r2SCAN+U predicts that Fe2GaVO6 (space group Pna21, No. 33) has a shear elastic modulus of 75 GPa and a Young's modulus of elasticity of 200 GPa.
r²SCAN gives WMo3N6 (space group P21/m, No. 11) a D_calc of 9.75 g/cm³, a decomposition energy (negative if stable) of 144 meV/atom, a cohesive energy of 5.75 eV atom⁻¹ and an electronic density of states at the Fermi level N(EF) of 0.23 per eV per atom.
r²SCAN predicts that Ti3WN6 (space group R3, No. 146) has a volume of 10.6 Å3/atom.
r²SCAN predicts that BaMg2Te3 (space group C2/m, No. 12) has a volume of 32.2 Å3/atom.